Simulation summary

With r2SCAN+U, we obtain for O3Ti2 in C2/m, monoclinic a distance to the next valence band of its spin of 0.00 eV.

With DFT-HSE06, we obtain for AsGaNi5 in P4/mmm, tetragonal a calculated band gap of 0.00 eV.

Calculations on C12H8CuMo3N4O11 in P-1, triclinic with r2SCAN+rVV10 yield an electrons per atom (filled shells, Cu 3d) of 9.2, a band centre from the valence band top (filled shells, Cu 3d) of -2.06 eV, an electrons per atom (filled shells, Mo 4d) of 3.4, a band centre from the valence band top (filled shells, Mo 4d) of -4.70 eV, an electrons per atom (filled shells, C 2p) of 2.6 and a band centre from the valence band top (filled shells, C 2p) of -5.57 eV.

Calculations on C6H6N4S4 in C2/c, monoclinic with r2SCAN+rVV10 yield an energy above hull of 284 meV/atom, a cohesive energy of 4.48 eV/atom and a density of 1.76 g/cm³.

Calculations on Cu3K2P2Rb in R-3m, rhombohedral with DFT-r2SCAN yield a hole mass (in the ab plane) of 0.94 m_e and a hole mass (along c) of 2.7 m_e.

With r2SCAN shifted to the HSE06 gap, we obtain for AcBa2NpO6 in P21/c, monoclinic an onset of direct absorption at 1 per μm of 4.17 eV, a calculated onset above band gap of 0.97 eV, an onset of direct absorption at 10 per μm of 5.64 eV, a direct absorption at 589 nm of 0.00 per μm and an efficiency of an ideal solar cell 0.5 μm thick by direct absorption of 0.3 %.

Calculations on Y6SnP2Te3 in C2/m with r2SCAN+rVV10 yield a states at the Fermi level of 0.36 per eV per atom.

Calculations on Sc4Mn2Zn3C3 in C2/c with DFT-r2SCAN yield a states at the Fermi level per eV per atom of its element (Sc 3d) of 0.31, a states at the Fermi level per eV per atom of its element (Mn 3d) of 0.34, a states at the Fermi level per eV per atom of its element (Zn 3d) of 0.006 and a states at the Fermi level per eV per atom of its element (C 2p) of 0.083.

With r2SCAN+rVV10, we obtain for C8H9NO9Zn in P-1, triclinic a bulk over shear modulus of 2.12, a longitudinal sound speed of 4.61 km/s, a transverse sound speed of 2.48 km/s, a mean sound speed of 2.77 km/s, a Debye temperature of 394 K and a minimum lattice thermal conductivity of 1.2 W/(m K).

With DFT-r2SCAN, we obtain for Al3PZr5 in P63/mcm, hexagonal a states at the Fermi level of 0.68 per eV per atom.

With r2SCAN+U+rVV10, we obtain for YCrBr6 in C2 an energy of formation of -1.54 eV/atom.

With DFT-r2SCAN, we obtain for S3Ti2 in P-31c, trigonal a reflectance (450 nm) of 29 %, a reflectance (550 nm) of 33 %, a reflectance (633 nm) of 28 % and a reflectance (650 nm) of 28 %.

With DFT-HSE06, we obtain for C17H8Fe2O5 in P-1 a calculated band gap of 2.94 eV.

With DFT-r2SCAN, we obtain for AlCr4V5 in P4/mmm, tetragonal an electrons per atom (filled shells, V 3d) of 3.9, a band centre from the Fermi level (filled shells, V 3d) of -1.66 eV, an electrons per atom (filled shells, Cr 3d) of 5.2, a band centre from the Fermi level (filled shells, Cr 3d) of -1.67 eV, an electrons per atom (filled shells, Al 3p) of 2.5 and a band centre from the Fermi level (filled shells, Al 3p) of -3.16 eV.

With DFT-r2SCAN, we obtain for AlAu2Mg8 in Imm2, orthorhombic an energy of formation of -0.28 eV/atom.

With DFT-r2SCAN, we obtain for Ba3ZnTe2O9 in P-3m1 a mean Bader basin volume (Ba) of 22.1 Å³, a mean Bader basin volume (Zn) of 9.0 Å³, a mean Bader basin volume (Te) of 10.8 Å³ and a mean Bader basin volume (O) of 13.2 Å³.